Formula & Symmetry & System & Theory & Remark & Result \\
\hline
amorphous In-Ga oxide (In:Ga = 2:1) & - & O atom (bonded to 3 In; 3.45 Å from the defect) at an O vacancy (charge 0; the missing O was bonded to 4 In; nearest metals In at 1.8 Å, In at 1.9 Å, In at 2.4 Å, In at 2.5 Å and Ga at 3.5 Å) & HSE06 on r2SCAN geometries & such values missed their lab check; a learned potential made the glass & electric quadrupole coupling constant C_Q of the O-17 nucleus 3.66 MHz \\
diamond(100)-(2×1), with one H on each dimer atom, after replacing 7.9 H per nm² by Br & - & reaction H(surface) + 1/2 Br2(g) → Br(surface) + 1/2 H2(g), surface unit cell of 1.01 nm² & RPBE//r2SCAN+rVV10 & r2SCAN+rVV10 missed its lab check on metals & average ΔE of reaction over the coverage range from zero to the present coverage 0.82 eV \\
ordered Hf0.5Zr0.5O2 & Pc & Y–vacancy defect pair (YZr–VO), 1Hf+2Zr-coordinated O site (mean 2.11 Å), net spin polarization 1 μB in the +2 charge state and 0 μB in the +1 charge state & HISS & the host also self-traps holes; such values missed their lab check & vertical optical ionization energy, hole to the valence band, initial charge state +2 2.35 eV \\
4H-silicon carbide & - & B–Cl defect pair (BC–ClC), lowest-energy structure taken separately for each charge & DD-r2SCAN & its two charges lie on unlike sites or axes; not checked against measurements & donor level (0/+1) above E_v 2.59 eV; ∂(ε(+1/0) − E_VBM)/∂P 5 meV/GPa; pressure derivative of the (+1/0) level depth below the conduction-band minimum -2 meV/GPa \\
SiH3SiH2SiH2_ad on the NiSi(111) facet terminated by both Ni and Si and already bearing Cl adatoms at an areal density of 6.9 nm⁻² & - & 1.16 nm² surface supercell & r2SCAN+rVV10//rev-vdW-DF2 & the same calculation in rev-vdW-DF2 missed its lab check on clean surfaces & E_form using SiH4 gas and H2 gas as references -0.62 eV; ΔE_ads relative to the clean surface (positive = weaker adsorption) 0.55 eV \\
Ge(111) with a monolayer of H (one on each outermost Ge atom) & - & etch step (*Ge)2Ge(OH)2 + H2O(g) + NH3(g) → (*Ge)Ge(OH)3 + *GeH + NH3(g) (H2O breaking the Ge-Ge back bond, with NH3 as the proton's relay; once the site has reacted with 1 H2O), 1.25 nm² supercell & HSE06-D3(BJ)//r2SCAN+rVV10 & its k-points omit Γ, so the gap may be too wide; the saddle covers only a later part of the step & computed band gap of the thin slab at the transition state, including surface states 1.76 eV \\
copper & Fm-3m & adsorbed atomic Si on the (111) surface, (1×1) (332) vicinal, B step (close-packed, triangular microfacet), w = 11.7 Å, Si in a step fcc-hollow site (1 terrace + 2 step-edge Cu neighbours), Si spacing along the step 7.6 Å & DFT-PBEsol & not checked against measurements; on a coarse k-mesh; may be a saddle & energy above the most favorable binding site at the step 1.03 eV \\
non-crystalline In-Zn oxide of metal composition In:Zn = 1:3 & - & O atom (bonded to 3 In; 3.46 Å from the defect) at an O vacancy (charge 0; the missing O was bonded to 3 In and 1 Zn; nearest metals In at 1.8 Å, In at 2.0 Å, Zn at 2.5 Å, In at 2.7 Å and In at 3.5 Å) & DFT-r2SCAN & not checked against measurements; a learned potential made the glass; it may ionize in a larger cell; with the core hole its sign may differ & initial-state ΔBE(O 1s) vs. the O mean in the defect-free film -0.48 eV; O 1s BE shift (initial state only, same atom, defective minus pristine) 0.04 eV \\